r2SCAN gives hexagonal GaMnNi in P63/mmc, No. 194 a lowest Γ-point phonon frequency excluding acoustic modes (imaginary reported as negative) of 98.34 cm^-1.